First-principles data

| crystal | symmetry | method | nearest neighbours (Au–P) [Å] | nearest neighbours (Na–Au) [Å] | nearest neighbours (Ac–P) [Å] |
|---|---|---|---|---|---|
| NaAcAu2P2 | P-3m1 | r²SCAN | 2.51 | 3.13 | 3.20 |